Computed values

According to PBEsol on r²SCAN geometries, K migration by the vacancy mechanism in RuAl (Pm-3m) (on Al's site, paired with a vacancy of Al) (remark: not checked against measurements; a structure wasn't relaxed in its final electronic state; a lower path may be missing; activation energies built on it missed their lab check) has an activation energy for migration in three dimensions of 3.42 eV and a highest saddle-point energy for solute jumps, relative to the most stable solute–vacancy pair of 3.42 eV.
At the r²SCAN level, $\mathrm{Cr_{i}}$ migration in Zr (No. 194) (remark: not checked against measurements; activation energies built on it missed their lab check) shows a migration barrier E$_m$ (∥ [001]) of 0.18 eV.
According to r²SCAN, manganese diffusion via vacancies in NbC (No. 225) (on the Nb sublattice, in a pair with one Nb vacancy) (remark: not checked against measurements; activation energies built on it missed their lab check) has an activation energy for migration in three dimensions of 4.47 eV and a highest saddle-point energy for solute jumps, relative to the most stable solute–vacancy pair of 2.14 eV.
According to GGA-PBEsol, diffusion of the pair of substitutional Co and a vacancy on Al sites in bulk CsCl-type IrAl (remark: not checked against measurements; its electronic state is unsure) has a diffusion barrier of 2.98 eV.
At the RPBE on r²SCAN geometries level, lanthanum diffusion via vacancies in Al$_3$Nb (No. 139) (on the Al sublattice, in a pair with one Al vacancy) (remark: not checked against measurements; activation energies built on it missed their lab check) shows an activation energy for migration within the (001) plane of 2.55 eV, an upper bound on the barrier to 3D long-range migration, E$_m$ of 2.94 eV and a highest saddle-point energy for solute jumps, relative to the most stable solute–vacancy pair of 2.55 eV.
According to optB86b-vdW on r²SCAN geometries, calcium diffusion via vacancies in Ti$_5$Si$_3$ (No. 193) (on the Ti sublattice, in a pair with one Ti vacancy) (remark: not checked against measurements; an upper bound; activation energies built on it missed their lab check) has a migration barrier E$_m$ (∥ [001]) of 2.75 eV, an upper bound on the barrier to 3D long-range migration, E$_m$ of 3.82 eV and a highest saddle-point energy for solute jumps, relative to the most stable solute–vacancy pair of 1.16 eV.
According to r²SCAN, interstitial vanadium diffusion in TaSi$_2$ (No. 180) (remark: not checked against measurements) has an activation energy for migration in three dimensions of 1.48 eV and a highest saddle-point energy along the V diffusion path relative to bulk V of 5.16 eV.
At the PBEsol on r²SCAN geometries level, Ni migration by the vacancy mechanism in MoC (P-6m2) (on C's site, paired with a vacancy of C) (remark: not checked against measurements; activation energies built on it missed their lab check) shows an activation energy for migration within the (001) plane of 1.83 eV, an upper bound on the barrier to 3D long-range migration, E$_m$ of 4.16 eV and a highest saddle-point energy for solute jumps, relative to the most stable solute–vacancy pair of 0.25 eV.
At the r²SCAN level, Li migration by the vacancy mechanism in HfB2 (P6/mmm) (on Hf's site, paired with a vacancy of Hf) (remark: not checked against measurements; activation energies built on it missed their lab check) shows an activation energy for migration within the (001) plane of 4.92 eV, an upper bound on the barrier to 3D long-range migration, E$_m$ of 8.91 eV and a highest saddle-point energy for solute jumps, relative to the most stable solute–vacancy pair of 1.48 eV.
According to RPBE on r²SCAN geometries, magnesium diffusion via vacancies in Hf (No. 194) (on the Hf sublattice, in a pair with one Hf vacancy) (remark: not checked against measurements) has an activation energy for migration within the (001) plane of 0.93 eV, an upper bound on the barrier to 3D long-range migration, E$_m$ of 1.04 eV, a highest saddle-point energy for solute jumps, relative to the most stable solute–vacancy pair of 0.84 eV and an E$_b$(solute–vacancy), with E$_b$ > 0 for attraction of 0.02 eV.
At the PBEsol on r²SCAN geometries level, $\mathrm{Pt_{i}}$ migration in Mo$_2$N (No. 141) (remark: not checked against measurements; the host's order may not be its lowest; the perfect host can distort, which makes this less sure; a lower, disordered structure isn't counted) shows an activation energy for migration in three dimensions of 2.45 eV and a highest saddle-point energy along the Pt diffusion path relative to bulk Pt of 6.85 eV.
According to RPBE on r²SCAN geometries, germanium diffusion via vacancies in AlRh (No. 221) (on the Rh sublattice, in a pair with one Rh vacancy) (remark: not checked against measurements; an upper bound; activation energies built on it missed their lab check) has an activation energy for migration in three dimensions of 3.03 eV and a highest saddle-point energy for solute jumps, relative to the most stable solute–vacancy pair of 0.92 eV.
At the GGA-PBEsol level, $\mathrm{Ta_{i}}$ migration in InP (path: the lowest for long-range travel, charge +4) shows an activation energy for migration of 1.98 eV.
According to HSE06 on r²SCAN geometries, $\mathrm{W_{i}}$ migration in Nb$_2$N (No. 162) (remark: not checked against measurements; a lower path may be missing; a hybrid on so coarse a k-mesh is unreliable in a metal) has an activation energy for migration within the (001) plane of 2.37 eV.
At the RPBE on r²SCAN geometries level, rhodium diffusion via vacancies in NiSi$_2$ (No. 225) (on the Ni sublattice, in a pair with one Ni vacancy) (remark: not checked against measurements; an upper bound; activation energies built on it missed their lab check) shows an activation energy for migration in three dimensions of 3.59 eV and a highest saddle-point energy for solute jumps, relative to the most stable solute–vacancy pair of 3.14 eV.
According to r²SCAN, Li migration by the vacancy mechanism in Ru2Al3 (I4/mmm) (on Ru's site, paired with a vacancy of Ru) (remark: not checked against measurements; an upper bound; activation energies built on it missed their lab check) has an activation energy for migration within the (001) plane of 3.34 eV, an upper bound on the barrier to 3D long-range migration, E$_m$ of 6.12 eV and a highest saddle-point energy for solute jumps, relative to the most stable solute–vacancy pair of 1.71 eV.
According to r²SCAN, In migration by the vacancy mechanism in ZrSi2 (Cmcm) (on Si's site, paired with a vacancy of Si, axes c < a < b) (remark: not checked against measurements; activation energies built on it missed their lab check) has an activation energy for migration within the (010) plane of 1.15 eV, an upper bound on the barrier to 3D long-range migration, E$_m$ of 2.46 eV and a highest saddle-point energy for solute jumps, relative to the most stable solute–vacancy pair of 0.60 eV.
At the optB86b-vdW on r²SCAN geometries level, Ir migration by the vacancy mechanism in WC (P-6m2) (on W's site, paired with a vacancy of W) (remark: not checked against measurements; activation energies built on it missed their lab check) shows an activation energy for migration within the (001) plane of 4.20 eV, an upper bound on the barrier to 3D long-range migration, E$_m$ of 4.34 eV and a highest saddle-point energy for solute jumps, relative to the most stable solute–vacancy pair of 4.20 eV.
According to r²SCAN, P migration by the vacancy mechanism in 3C-SiC (F-43m) (path: the lowest for long-range travel, on Si's site, paired with a vacancy of Si, charge 0) (remark: not checked against measurements) has an activation energy for migration of 4.48 eV.
At the r²SCAN level, germanium diffusion via vacancies in Nb$_4$N$_3$ (No. 139) (on the Nb sublattice, in a pair with one Nb vacancy) (remark: not checked against measurements; activation energies built on it missed their lab check) shows an activation energy for migration within the (001) plane of 3.63 eV, an upper bound on the barrier to 3D long-range migration, E$_m$ of 4.12 eV and a highest saddle-point energy for solute jumps, relative to the most stable solute–vacancy pair of 2.44 eV.
According to optB86b-vdW on r²SCAN geometries, rhodium diffusion via vacancies in W (No. 229) (on the W sublattice, in a pair with one W vacancy) (remark: not checked against measurements) has an activation energy for migration in three dimensions of 1.67 eV, a highest saddle-point energy for solute jumps, relative to the most stable solute–vacancy pair of 0.96 eV and an E$_b$(solute–vacancy), with E$_b$ > 0 for attraction of 0.58 eV.
According to PBEsol on r²SCAN geometries, Ir migration by the interstitial mechanism in Ti2AlC (P63/mmc) (remark: not checked against measurements) has an activation energy for migration within the (001) plane of 0.67 eV, an upper bound on the barrier to 3D long-range migration, E$_m$ of 7.22 eV and a highest saddle-point energy along the Ir diffusion path relative to bulk Ir of 0.50 eV.
At the optB86b-vdW on r²SCAN geometries level, niobium diffusion via vacancies in RuSi (No. 221) (on the Ru sublattice, in a pair with one Ru vacancy) (remark: not checked against measurements; an upper bound; activation energies built on it missed their lab check) shows an activation energy for migration in three dimensions of 3.17 eV and a highest saddle-point energy for solute jumps, relative to the most stable solute–vacancy pair of 2.24 eV.
At the PBEsol on r²SCAN geometries level, Zn migration by the interstitial mechanism in VN (P-6m2) (remark: not checked against measurements) shows an activation energy for migration in three dimensions of 2.53 eV and a highest saddle-point energy along the Zn diffusion path relative to bulk Zn of 12.37 eV.
At the GGA-PBEsol level, (10-12) twin-boundary diffusion of interstitial H in WC-type TaN (remark: not checked against measurements) shows a ΔE$_m$ ([1-210]) of 0.54 eV, a ΔE$_m$ ([10-1-1]) of 2.31 eV, a lowest activation energy for migration along the boundary minus that in the bulk of -1.13 eV and a migration barrier in the easiest direction minus the bulk's, plus the segregation energy of -2.46 eV.
According to r²SCAN, $\mathrm{Ru_{i}}$ migration in zincblende ZnS (path: the lowest for long-range travel, charge 0) (remark: not checked against measurements) has an activation energy for migration of 0.66 eV, a migration volume ΔV$_m$ = ∂E$_m$/∂P of 8.1 Å³, a strain derivative of the migration barrier for biaxial strain in the (001) plane (tensile positive), minimum over orientations of -45 meV/%, a strain derivative of the migration barrier for biaxial strain in the (001) plane (tensile positive), maximum over orientations of -6 meV/%, a min. dE_m/dε over orientations (uniaxial stress ∥ [110], tensile ε > 0) of -47 meV/% and a maximum strain derivative of the migration barrier over orientations, uniaxial stress along [110] (tensile strain positive) of 11 meV/%.
According to RPBE on r²SCAN geometries, W migration by the vacancy mechanism in TaB2 (P6/mmm) (on Ta's site, paired with a vacancy of Ta) (remark: not checked against measurements; activation energies built on it missed their lab check) has an activation energy for migration within the (001) plane of 5.45 eV, an upper bound on the barrier to 3D long-range migration, E$_m$ of 7.72 eV and a highest saddle-point energy for solute jumps, relative to the most stable solute–vacancy pair of 4.97 eV.
At the r²SCAN level, Cu migration by the vacancy mechanism in IrSi (Pnma) (on Ir's site, paired with a vacancy of Ir, axes b < a < c) (remark: not checked against measurements; an upper bound; activation energies built on it missed their lab check) shows a migration barrier E$_m$ (∥ [010]) of 3.16 eV, an upper bound on the barrier to 3D long-range migration, E$_m$ of 3.20 eV and a highest saddle-point energy for solute jumps, relative to the most stable solute–vacancy pair of 2.36 eV.
At the GGA-PBEsol level, diffusion of the pair of substitutional As and a vacancy on Si sites in bulk C11b WSi2 (remark: not checked against measurements) shows a diffusion barrier of 0.99 eV.
At the PBEsol on r²SCAN geometries level, $\mathrm{Re_{i}}$ migration in NbB$_2$ (No. 191) (remark: not checked against measurements) shows an activation energy for migration within the (001) plane of 2.91 eV, an upper bound on the barrier to 3D long-range migration, E$_m$ of 3.54 eV, a highest saddle-point energy along the Re diffusion path relative to bulk Re of 11.84 eV, an energy cost of the true interstitial over the most stable form, where it replaces a host atom on its site of 3.12 eV and an E$_m$ for the direct interstitial mechanism, solute never residing on a host site of -0.02 eV.
According to optB86b-vdW on r²SCAN geometries, Os migration by the interstitial mechanism in TiB2 (P6/mmm) (remark: not checked against measurements) has an activation energy for migration within the (001) plane of 1.04 eV, an activation energy for migration in three dimensions of 2.13 eV, an energy cost of the true interstitial over the most stable form, where it replaces a host atom on its site of 0.64 eV and an E$_m$ for the direct interstitial mechanism, solute never residing on a host site of 0.40 eV.
According to optB86b-vdW on r²SCAN geometries, interstitial vanadium diffusion in MoP (No. 187) (remark: not checked against measurements) has a migration barrier E$_m$ (∥ [001]) of 0.81 eV, an activation energy for migration in three dimensions of 1.59 eV and a highest saddle-point energy along the V diffusion path relative to bulk V of 5.77 eV.